Compound	Space group	Theory	Heat of formation [eV atom⁻¹]
GaSiP	No. 160	HSE06 hybrid DFT	-0.32